Computed values

With r²SCAN, we obtain for Au4ZnGa [#36] a lightness in the CIE L*a*b* color space of 88, a CIELAB a* of 0.00, a CIE b* of 4 and a C*_ab of 4.